Calculated properties

crystal & space group & case & theory & remark & energy of substitution [eV] \\
\hline
CdHgOSe & #29 & Au_Hg defect, 1 in 8 & SevenNet-0 (machine-learned potential) & - & 0.27 \\
Sb4Te3 & R-3m & Cd substituting for Sb (3-fold site), 1 in 16 & HSE06 & doubtful: it includes the strain energy of another functional's geometry & 0.65 \\
AgCuGa & #187 & Ge_Ga defect, 1 in 12 & PET-MAD-S 1.6 (machine-learned potential) & - & 0.55 \\
kesterite Cu2ZnGeS4 & I-4 & In substituting for Cu (site 1 of 2), 1 in 8 & mBEEF & doubtful: it includes the strain energy of another functional's geometry & 2.10 \\
MgCu2SiS4 & Pmn21 & Ag substituting for Mg, 1 in 4 & PBEsol & - & 2.68 \\
Mo2V2S3Se5 & #6 & Ta_V defect (site 2 of 2), 1 in 4 & r²SCAN+D3(BJ)-ATM & - & -0.44 \\
NbC & P63/mmc & Ta substituting for Nb (site 1 of 2), 1 in 24 & MACE-MPA-0 (machine-learned potential) & - & -0.06 \\
TiHf4NbC6 & #156 & vanadium incorporated on the Hf sublattice (site 1 of 4), 1 in 16 & HSE06 & - & 1.75 \\
ZnGa4Al5 & #2 & Ge_Ga defect (site 2 of 2), 1 in 20 & LDA & doubtful: it includes the strain energy of another functional's geometry & 0.33 \\
Ca2Cu3NiAs4 & P-4m2 & Au substituting for Cu (4-fold site), 1 in 12 & r²SCAN & - & 0.48 \\
TaNbRu6 & I4/mmm & Hf substituting for Ta, 1 in 4 & r²SCAN & - & 0.01 \\
MgAg2GeS4 & Pmn21 & Sb substituting for Ge, 1 in 4 & r²SCAN+D3(BJ) & - & 1.61 \\
AgNi2AsO6 & #146 & Pb_Ag defect, 1 in 4 & AM05 & doubtful: it includes the strain energy of another functional's geometry & -1.19 \\
MnPdTe2 & R3m & Bi substituting for Te (next to 3 Mn and 1 Pd), 1 in 14 & rVV10 & - & 0.87 \\
laurite (ruthenium disulphide) & - & N_S defect, 1 in 16 & PET-OMat-S (machine-learned potential) & - & 2.41 \\
SrMg2AuGa & I4mm & Ca substituting for Mg, 1 in 10 & PET-OMAD-S (machine-learned potential) & - & 0.09 \\